{"formula": "alpha-Al2O3", "sg": "R-3c", "case": "Mo on Al's site, charge 0, spin 3/2, about C3 symmetry, nucleus: Mo with 6 O at 2.03 to 2.08 Å, part of the defect and with the most spin", "xc": "PBEsol on HSE06 geometries", "remark": "not checked against measurements", "⁹⁵Mo quadrupolar coupling constant CQ [MHz]": -0.55}